Computed values

crystal & system & functional & result \\
\hline
the third transition state in the aqueous cleavage of the Si-Si bond of SiF3-SiH2OH (a cluster model of silicon) by OH⁻ & 3 further explicit waters, etchant at 1 mol/L, associative path; at this point: 3 H transfers & ωB97M-V/SMD//B3LYP-D4 & IAO charge on the central Si atom 2.01 e; leaving Si atom charge (IAO) 0.23 e \\
third intermediate in the aqueous cleavage of the Si-Si bond of SiF3-SiF3 (a cluster model of silicon) by OH⁻ & 3 further explicit waters, etchant at 1 mol/L, associative path; at this point: with the bond broken and a new group on the center & ωB97M-V/SMD//B3LYP-D4 & IAO charge on the central Si atom 2.03 e; leaving Si atom charge (IAO) 0.97 e \\
transition state no. 3 in the aqueous OH⁻ reaction that cleaves the homonuclear Si-Si bond of SiH(SiH$_3$)$_2$-SiH$_3$, a silicon cluster model & 4 further explicit waters, etchant at 1 mol/L, associative path; at this point: H transfer & ωB97M-V/SMD//B3LYP-D4 & IAO charge on the central Si atom 0.67 e; leaving Si atom charge (IAO) -0.06 e \\
the third transition state in the aqueous cleavage of the Si-Ge bond of Si(OH)3-GeH3 (a cluster model of SiGe) by F⁻ with NH4⁺ & 3 further explicit waters, etchant at 1 mol/L, its parts already together, associative path; at this point: H transfer & ωB97M-V/SMD//B3LYP-D4 & IAO charge on the central Si atom 1.96 e; leaving Ge atom charge (IAO) -0.10 e \\